Computed values

Within DFT-r2SCAN, AgAsOS (P2_1) is found to have an energy separation ΔE to the next valence band of 0.01 eV.

AgBF4 (Pnma) was studied in DFT-r2SCAN, where its energy separation ΔE to the next valence band equals 0.00 eV.

Y4Te3Se4 (C2/m) was studied in r2SCAN+rVV10, where its energy separation ΔE to the next valence band equals 0.05 eV.

C13H22SSi2 (P-1) was studied in r2SCAN+rVV10, where its energy separation ΔE to the next valence band equals 0.20 eV.

K4ZnAs2 (R-3m) was studied in r2SCAN+rVV10, where its energy separation ΔE to the next valence band equals 0.00 eV.

Within r2SCAN+rVV10, vacancy-ordered double perovskite Rb2ZrCl6 (Fm-3m) is found to have an energy separation ΔE to the next valence band of 0.00 eV.

Within DFT-r2SCAN, CsTlSc2S4 (P-6m2) is found to have an energy separation ΔE to the next valence band of 0.45 eV.

Within r2SCAN+rVV10, Cs4RbKSb2 (P-6m2) is found to have an energy separation ΔE to the next valence band of 0.08 eV.

Within r2SCAN+rVV10, Rb3SnBr6 (R-3) is found to have an energy separation ΔE to the next valence band of 1.30 eV.

RbK3Br4 (Cmmm) was studied in r2SCAN+rVV10, where its energy separation ΔE to the next valence band equals 0.00 eV.

CaBr2·4H2O (P-1) was studied in r2SCAN+rVV10, where its energy separation ΔE to the next valence band equals 0.01 eV.

CHO (P-1) was studied in r2SCAN+rVV10, where its energy separation ΔE to the next valence band equals 0.15 eV.

Within r2SCAN+rVV10, KAl2Br7 (P2_1/c) is found to have an energy separation ΔE to the next valence band of 0.00 eV.

Within r2SCAN+U, CuCoPdO4 (Imma) is found to have an energy separation ΔE to the next valence band of 0.02 eV.

Within DFT-r2SCAN, Sr10O(PO4)6 (P3) is found to have an energy separation ΔE to the next valence band of 0.00 eV.

CdAlBiTe (R3m) was studied in r2SCAN+rVV10, where its energy separation ΔE to the next valence band equals 0.00 eV.